First-principles data

LiBiCl<sub>4</sub> in P-1, triclinic | r2SCAN+rVV10 | crystal density 4.08 g cm⁻³ | formation energy ΔE<sub>cp</sub> relative to the most competing phases 8 meV/atom | cohesion energy 3.08 eV atom⁻¹
SrPrTeBr<sub>3</sub> in P4mm, tetragonal | r2SCAN+rVV10 | crystal density 5.47 g cm⁻³ | formation energy ΔE<sub>cp</sub> relative to the most competing phases 95 meV/atom
WO2Cl2 in Fmm2 | r2SCAN+rVV10 | crystal density 4.62 g cm⁻³ | formation energy ΔE<sub>cp</sub> relative to the most competing phases -17 meV/atom | cohesion energy 5.16 eV atom⁻¹; vs observed: WO2Cl2 (phase not stated): density = 4.67 g/cm³
SrPtO<sub>3</sub> in Cmcm, orthorhombic | DFT-r2SCAN | crystal density 8.82 g cm⁻³ | cohesion energy 4.92 eV atom⁻¹
ZrTi<sub>2</sub>Ta in C2/m, monoclinic | DFT-r2SCAN | crystal density 8.09 g cm⁻³ | cohesion energy 5.59 eV atom⁻¹ | total density of states (TDOS) at E<sub>F</sub> 1.488 per eV per atom
Rb<sub>3</sub>Ta<sub>3</sub>V<sub>2</sub>O<sub>14</sub> in P31m, trigonal | DFT-r2SCAN | crystal density 6.01 g cm⁻³ | formation energy ΔE<sub>cp</sub> relative to the most competing phases -3 meV/atom | cohesion energy 6.23 eV atom⁻¹
Y<sub>2</sub>Rh<sub>3</sub>Ge in R-3m, rhombohedral | DFT-r2SCAN | crystal density 8.77 g cm⁻³ | formation energy ΔE<sub>cp</sub> relative to the most competing phases -13 meV/atom | cohesion energy 5.67 eV atom⁻¹ | total density of states (TDOS) at E<sub>F</sub> 0.53 per eV per atom
CsAg<sub>2</sub>PS<sub>4</sub> in C2, monoclinic | r2SCAN+rVV10 | crystal density 4.26 g cm⁻³ | formation energy ΔE<sub>cp</sub> relative to the most competing phases 9 meV/atom | cohesion energy 3.45 eV atom⁻¹
K<sub>4</sub>Hf<sub>3</sub>Se<sub>14</sub> in C2/c, monoclinic | r2SCAN+rVV10 | crystal density 4.80 g cm⁻³ | cohesion energy 4.06 eV atom⁻¹
CdAtIO6 in P212121 | r2SCAN+D4 | crystal density 6.57 g cm⁻³ | formation energy ΔE<sub>cp</sub> relative to the most competing phases 10 meV/atom
SrLaScO<sub>4</sub> in Cmc2<sub>1</sub>, orthorhombic | DFT-r2SCAN | crystal density 5.40 g cm⁻³ | cohesion energy 6.57 eV atom⁻¹
K<sub>2</sub>LiNbO<sub>4</sub> in C2/m, monoclinic | DFT-r2SCAN | crystal density 2.98 g cm⁻³ | formation energy ΔE<sub>cp</sub> relative to the most competing phases 7 meV/atom | cohesion energy 5.10 eV atom⁻¹
PbGa<sub>2</sub>O<sub>4</sub> in Ama2, orthorhombic | DFT-r2SCAN | crystal density 6.43 g cm⁻³ | formation energy ΔE<sub>cp</sub> relative to the most competing phases 1 meV/atom | cohesion energy 4.68 eV atom⁻¹
CsLaF<sub>4</sub> in P4/mmm, tetragonal | DFT-r2SCAN | crystal density 4.84 g cm⁻³
Ti<sub>3</sub>Sn<sub>4</sub>Ge<sub>2</sub>F<sub>24</sub> in P2<sub>1</sub>/c, monoclinic | rev-vdW-DF2 | crystal density 4.13 g cm⁻³ | formation energy ΔE<sub>cp</sub> relative to the most competing phases -1 meV/atom
InSn<sub>2</sub>Se<sub>2</sub>Br in P3m1, trigonal | r2SCAN+rVV10 | crystal density 5.56 g cm⁻³ | formation energy ΔE<sub>cp</sub> relative to the most competing phases 99 meV/atom | cohesion energy 3.24 eV atom⁻¹